{"compound": "monoclinic hafnium dioxide", "space_group": "P21/c, monoclinic", "system": "tin substitutional on hafnium (Sn_Hf), charge +1, spin 1/2, about C1 symmetry, nucleus: O with 3 Hf at 2.04 to 2.20 Å, 2.65 Å from the atom with the most spin", "method": "HSE06", "smallest-magnitude principal value of the ¹⁷O hyperfine tensor [MHz]": -0.11, "intermediate-magnitude principal value of the ¹⁷O hyperfine tensor [MHz]": 0.43, "largest-magnitude principal value of the ¹⁷O hyperfine tensor [MHz]": -43.4, "A_iso^core(¹⁷O) [MHz]": 12.3}
{"compound": "α-quartz silicon(IV) oxide", "space_group": "P3221, trigonal", "system": "germanium–oxygen complex (Ge_Si–O_i), charge +2, spin 1, about C1 symmetry, nucleus: O with 1 Si at 1.64 Å and 1 Ge at 1.72 Å, 2.61 Å from the atom with the most spin", "method": "HSE06", "smallest-magnitude principal value of the ¹⁷O hyperfine tensor [MHz]": -1.13, "intermediate-magnitude principal value of the ¹⁷O hyperfine tensor [MHz]": -1.19, "largest-magnitude principal value of the ¹⁷O hyperfine tensor [MHz]": -6.48, "A_iso^core(¹⁷O) [MHz]": 1.15}
{"compound": "α-Al2O3", "space_group": "R-3c", "system": "Y on Al's site, charge +1, spin 1/2, about C1 symmetry, nucleus: O with 4 Al at 1.87 to 2.01 Å, 2.49 Å from the atom with the most spin", "method": "HSE06", "smallest-magnitude principal value of the ¹⁷O hyperfine tensor [MHz]": 3.66, "intermediate-magnitude principal value of the ¹⁷O hyperfine tensor [MHz]": 3.72, "largest-magnitude principal value of the ¹⁷O hyperfine tensor [MHz]": -42.8, "A_iso^core(¹⁷O) [MHz]": 12.8}
{"compound": "zircon-type hafnium(IV) silicate", "system": "oxygen–silicon divacancy (V_O–V_Si), charge -3, spin 1/2, about Cs symmetry, nucleus: O with 1 Si at 1.63 Å and 2 Hf at 2.19 Å, 2.19 Å from the atom with the most spin", "method": "HSE06", "smallest-magnitude principal value of the ¹⁷O hyperfine tensor [MHz]": -12.0, "intermediate-magnitude principal value of the ¹⁷O hyperfine tensor [MHz]": -13.1, "largest-magnitude principal value of the ¹⁷O hyperfine tensor [MHz]": -19.0, "A_iso^core(¹⁷O) [MHz]": -0.47}
{"compound": "InGaZnO4", "space_group": "P2/m", "system": "vanadium (V, which isn't a vacancy) on Ga's site, Ga and Zn ordered in rows, charge +1, spin 1/2, about Cs symmetry, nucleus: O with 1 Ga at 1.87 Å, 2 Zn at 2.02 Å and 1 V at 2.12 Å, 2.12 Å from the atom with the most spin", "method": "HSE06", "smallest-magnitude principal value of the ¹⁷O hyperfine tensor [MHz]": 0.42, "intermediate-magnitude principal value of the ¹⁷O hyperfine tensor [MHz]": 3.13, "largest-magnitude principal value of the ¹⁷O hyperfine tensor [MHz]": 4.07, "A_iso^core(¹⁷O) [MHz]": -0.46}
{"compound": "zincite (zinc monoxide)", "system": "nitrogen substitutional on oxygen (N_O), charge +2, spin 1/2, about Cs symmetry, nucleus: O with 4 Zn at 1.96 to 1.99 Å, 3.28 Å from the atom with the most spin, mean of 2 alike", "method": "HSE06", "remark": "this charge is never the stable one", "smallest-magnitude principal value of the ¹⁷O hyperfine tensor [MHz]": -5.24, "intermediate-magnitude principal value of the ¹⁷O hyperfine tensor [MHz]": -5.29, "largest-magnitude principal value of the ¹⁷O hyperfine tensor [MHz]": -14.3, "A_iso^core(¹⁷O) [MHz]": 2.36}
{"compound": "anatase TiO2", "space_group": "I41/amd", "system": "Cu on Ti's site, charge 0, spin 3/2, about C2v symmetry, nucleus: O with 2 Ti at 1.92 Å and 1 Cu at 1.97 Å, 1.97 Å from the atom with the most spin", "method": "HSE06", "remark": "a lower, rearranged state exists", "smallest-magnitude principal value of the ¹⁷O hyperfine tensor [MHz]": -6.34, "intermediate-magnitude principal value of the ¹⁷O hyperfine tensor [MHz]": -6.92, "largest-magnitude principal value of the ¹⁷O hyperfine tensor [MHz]": -42.5, "A_iso^core(¹⁷O) [MHz]": 9.97}
{"compound": "monoclinic zirconium oxide", "space_group": "P21/c, monoclinic", "system": "oxygen–zirconium divacancy (V_O–V_Zr), charge -1, spin 1/2, on the O site with 3 Zr at a mean 2.09 Å, about C1 symmetry, nucleus: O with 4 Zr at 2.16 to 2.29 Å, 2.76 Å from the atom with the most spin", "method": "HSE06", "remark": "this charge is never the stable one", "smallest-magnitude principal value of the ¹⁷O hyperfine tensor [MHz]": -2.38, "intermediate-magnitude principal value of the ¹⁷O hyperfine tensor [MHz]": -2.42, "largest-magnitude principal value of the ¹⁷O hyperfine tensor [MHz]": -13.0, "A_iso^core(¹⁷O) [MHz]": 2.64}